Computed values

crystal & symmetry & theory & remark & total energy relative to the hexagonal close-packed (A3) phase [meV/atom] \\
\hline
face-centered cubic Zn & - & optB88-vdW & doubtful: it includes the strain energy of another functional's geometry & 37.73 \\
Ru & Fmm2 & RPA@r²SCAN & - & 128.7 \\